Crystal & Method & Remark & Result & experimental value \\
\hline
tetragonal cadmium tin phosphide (110)/tetragonal InGaP2(112) [zincblende (110)], coincidence cell 3 & r2SCAN+rVV10 & - & reversible work per unit area to separate the interface into two free surfaces 1.70 J m-2; minimum distance across the interface 2.34 Å; interface dipole energy 0.00 eV & - \\
tetragonal titanium trialuminide (112)/cubic yttrium oxide (110) & r2SCAN+rVV10 & this method failed a lab check: work of separation & work per unit area to separate the interface into two free surfaces 1.19 J m-2 & - \\
scandium trialuminide (111)/tantalum hemicarbide (01−11) interface & r2SCAN+rVV10 & - & reversible work per unit area to separate the interface into two free surfaces 3.11 J m-2; adhesion energy Wad (capped at twice the metal's surface energy) 3.00 J m-2; equilibrium wetting angle θeq 0 degrees; interfacial distance 2.22 Å & - \\
tetragonal strontium orthotitanate (001)/cubic thorium(IV) phosphide (100) & r2SCAN+rVV10 & - & work per unit area to separate the interface into two free surfaces 1.24 J m-2; minimum interfacial distance 2.21 Å; interface dipole potential -2.14 eV & - \\
Cmce Ga(001) on Pm-3m Pd3Sn(110) & r2SCAN+rVV10 & - & work per unit area to separate the interface into two free surfaces 3.08 J m-2; minimum interfacial distance 2.46 Å; contact potential difference Φ(Ga) − Φ(Pd3Sn) -0.06 eV & - \\
fcc gold(111)/α-BiTaO4(010) & r2SCAN+rVV10 & this method failed a lab check: work of separation & work per unit area to separate the interface into two free surfaces 0.47 J m-2 & - \\
P-3m1 HfS2(0001) on C2/c SrAl4O7(100) & r2SCAN+rVV10 & - & work per unit area to separate the interface into two free surfaces 0.30 J m-2; minimum interfacial distance 2.81 Å; interface dipole potential 0.15 eV & - \\
C49 zirconium disilicide (010)/tetragonal tungsten trioxide (001) & r2SCAN+rVV10 & this method failed a lab check: work of separation & work per unit area to separate the interface into two free surfaces 2.19 J m-2 & - \\
cubic TmMg(110)/monoclinic nickel phosphorus trisulfide (001) & r2SCAN+rVV10 & this method failed a lab check: work of separation & work per unit area to separate the interface into two free surfaces 2.07 J m-2 & - \\
hexagonal beryllium(0001)/cubic RbHgF3(110) & r2SCAN+rVV10 & this method failed a lab check: work of separation & work per unit area to separate the interface into two free surfaces 1.69 J m-2 & - \\
cubic ScPt(110)/tetragonal InGaSb2(100) [zincblende (110)] & r2SCAN+rVV10 & this method failed a lab check: work of separation & work per unit area to separate the interface into two free surfaces 1.62 J m-2 & - \\
cubic cadmium telluride (110)/orthorhombic platinum dioxide (110) & r2SCAN+rVV10 & - & work per unit area to separate the interface into two free surfaces 1.54 J m-2; minimum interfacial distance 2.18 Å; interface dipole potential -2.14 eV & - \\
tetragonal titanium trialuminide (001)/perovskite Ti3AlC(100) & r2SCAN+rVV10 & - & work per unit area to separate the interface into two free surfaces 3.52 J m-2; minimum interfacial distance 2.06 Å; contact potential difference Φ(TiAl3) − Φ(Ti3AlC) 0.08 eV & - \\
rhombohedral lanthanum aluminate (10-14)/orthorhombic ruthenium diantimonide (110) & r2SCAN+rVV10 & - & work per unit area to separate the interface into two free surfaces 0.62 J m-2; minimum interfacial distance 2.10 Å; interface dipole potential -0.74 eV & - \\
Fm-3m PtIn2(111) on P63/mmc GaSe(0001) & r2SCAN+rVV10 & this method failed a lab check: work of separation & work per unit area to separate the interface into two free surfaces 0.32 J m-2 & - \\
rhombohedral zinc metastannate (11-20)/monoclinic gallium(III) selenide (010) & r2SCAN+rVV10 & - & work per unit area to separate the interface into two free surfaces 0.99 J m-2; minimum interfacial distance 1.85 Å; interface dipole potential 0.27 eV & - \\
L12 trinickel silicide (111)/tetragonal lanthanum oxyfluoride (101) & r2SCAN+rVV10 & this method failed a lab check: work of separation & work per unit area to separate the interface into two free surfaces 1.25 J m-2 & - \\
P-4m2 AlGaAs2(100) [zincblende (110)] on I41/amd NbBO4(100) & r2SCAN+rVV10 & - & work per unit area to separate the interface into two free surfaces 1.56 J m-2; minimum interfacial distance 1.79 Å; interface dipole potential -0.06 eV & - \\
tin(100)/layered boron nitride-structured boron nitride (0001) interface & r2SCAN+rVV10 & this method failed its lab check & reversible work per unit area to separate the interface into two free surfaces 0.34 J m-2; adhesion energy Wad (capped at twice the metal's surface energy) 0.34 J m-2; equilibrium wetting angle θeq 115 degrees & Sn on BN (cubic): work of adhesion = 0.115 J/m² (1373 K, liquid metal, in vacuum, contact angle) \\
Ta(110) on Si3N4(10−10) (β-silicon nitride structure) & r2SCAN+rVV10 & this method failed its lab check & reversible work per unit area to separate the interface into two free surfaces 3.71 J m-2; adhesion energy Wad (capped at twice the metal's surface energy) 3.71 J m-2; equilibrium wetting angle θeq 73 degrees & - \\
tetragonal barium orthostannate (001)/hexagonal cadmium selenide (10-10) & r2SCAN+rVV10 & - & work per unit area to separate the interface into two free surfaces 0.62 J m-2; minimum interfacial distance 2.19 Å; interface dipole potential -2.43 eV & - \\
cubic tantalum nitride (100)/cubic Mo3Ga(100) & r2SCAN+rVV10 & - & work per unit area to separate the interface into two free surfaces 3.30 J m-2; minimum interfacial distance 2.17 Å; contact potential difference Φ(TaN) − Φ(Mo3Ga) -0.78 eV & - \\
rhombohedral copper gallium oxide (01-12)/cubic ScNiSb(100) & r2SCAN+rVV10 & - & work per unit area to separate the interface into two free surfaces 1.33 J m-2; minimum interfacial distance 2.25 Å; interface dipole potential 0.05 eV & - \\
Ru(0001) on Pd2Si(10−11) (Fe2P structure) & r2SCAN+rVV10 & - & reversible work per unit area to separate the interface into two free surfaces 3.48 J m-2; adhesion energy Wad (capped at twice the metal's surface energy) 3.48 J m-2; equilibrium wetting angle θeq 86 degrees; interfacial distance 1.85 Å & - \\